Calculated properties

[LC-ωPBE-D3(BJ)/SMD//B3LYP-D4] aqueous-phase scission of the silicon–nitrogen bond in Si(OH)3-NHSi(CH3)3 (a molecular model for SiCN) by the F⁻ ion, 3 additional explicit water molecules, 1 M etchant, associative mechanism (remark: this method missed its lab check; in ωB97M-V/SMD it lies below a neighboring minimum, so is no barrier from that side): ΔG_TS1 relative to the sum of the isolated reactants (Si–F bond making, T = 25 °C) = 47.7 kJ/mol
[B2GP-PLYP-D3(BJ)//ωB97X-D3(BJ)] the gas-phase dissociative electron attachment e⁻ + SnCl4(OMe2) → SnCl3(OMe2)⁻ (as loosely held pieces) + Cl (remark: not checked against measurements): thermodynamic threshold energy at 0 K = -0.49 eV